DFT results

In2PAs (P3m1), +2.4% biaxial strain in the (0001) plane
functional: GFN1-xTB (tight binding)
lowest optical-branch frequency at the BZ center (negative for an imaginary mode): 24.97 cm⁻¹

BiSbTe₂Br₂ (#6), lattice parameters set to BiSbTe₂I₂ values
functional: r²SCAN+D3(BJ)
lowest optical-branch frequency at the BZ center (negative for an imaginary mode): 42.66 cm⁻¹

magnesium zinc oxide MgZnO₂ (#141)
functional: r²SCAN
lowest optical-branch frequency at the BZ center (negative for an imaginary mode): 164.8 cm⁻¹

Sc2AgIn (P4/mmm), at 1 GPa
functional: LDA
lowest optical-branch frequency at the BZ center (negative for an imaginary mode): 97.35 cm⁻¹

nickel boride NiB (#63)
functional: MACE-MPA-0 (machine-learned potential)
lowest optical-branch frequency at the BZ center (negative for an imaginary mode): 195.4 cm⁻¹

intermetallic Nb₂Ta (#12), [100] axis strained by +1.5%, remaining dimensions unchanged
functional: GGA-PBEsol
remark: doubtful: it relaxed to a cell whose proportions differ from the given one's by over 8%
lowest optical-branch frequency at the BZ center (negative for an imaginary mode): 148.7 cm⁻¹

IrAgCu2Al4 (P3m1)
functional: PET-OMat-S (machine-learned potential)
lowest optical-branch frequency at the BZ center (negative for an imaginary mode): 68.20 cm⁻¹

K₃Sc₂AlSb₃H₃ (#146)
functional: PET-MAD-S 1.6+D3(BJ) (machine-learned potential)
lowest optical-branch frequency at the BZ center (negative for an imaginary mode): 48.65 cm⁻¹

Ru2TiCN2 (I4/mmm)
functional: PET-OMat-S (machine-learned potential)
lowest optical-branch frequency at the BZ center (negative for an imaginary mode): -313.3 cm⁻¹

alpha-Bi₂SeO₅
functional: r²SCAN+D3(BJ)
lowest optical-branch frequency at the BZ center (negative for an imaginary mode): 16.21 cm⁻¹

intermetallic ScZrCoZn (#99), +1.5% [001]/[100] shear strain
functional: GGA-PBEsol
lowest optical-branch frequency at the BZ center (negative for an imaginary mode): 124.4 cm⁻¹

Ga4AlN2As3 (R3m)
functional: GGA-PBEsol
lowest optical-branch frequency at the BZ center (negative for an imaginary mode): 45.52 cm⁻¹